First-principles data

With DFT (PBEsol), we obtain for Mn3S2Te (P63mc, No. 186) (at the lattice parameters of Mg3S2Te) a net magnetic moment μ of 2.46 μB per atom. With MS2, we obtain for K2ScH5 (P4/mmm, No. 123) (at the lattice parameters of K2AlH5) a calculated minimum direct energy gap of 2.492 eV. Calculations on Sc2Si4O11 (P-1, No. 2) (-1.6% uniaxial strain parallel to [100]) with rev-vdW-DF2 yield a calculated E_gap of 4.08 eV. Calculations on BeZn3TeS3 (Amm2) with hybrid DFT (HSE06) yield a volume per atom of 20.5 Å^3/atom. With HLE17, we obtain for C2H6Hg (P21/c, No. 14) (remark: doubtful) a hole effective mass mh* harmonically averaged over directions of 2.827 m_e. With DFT (r2SCAN), we obtain for AgAlGeO4 (I-4, No. 82) ((001)-plane biaxial strain: +2.4%) an electron effective mass of 0.47 m_e. With DFT (r2SCAN), we obtain for Ti2AuAl (I4/mmm) (on the lattice of Hf2AuAl) a mean density of states in a window of roughly ±0.2 eV centred on EF of 0.637 states/eV per atom, an average vF of 4.372 10⁵ m/s, an electron spin polarization in an energy window around EF of 24.65 % and a largest local spin magnetic moment μ_spin of 0.759 μ_B. Calculations on TiAsSe4 (P2/m, No. 10) (at the lattice parameters of TiAsS4) with r2SCAN+D3(BJ) yield an average distance from each atom to its closest neighbor of 2.505 angstrom and an average Se-site bond length (3 nearest neighbors) of 2.523 angstrom.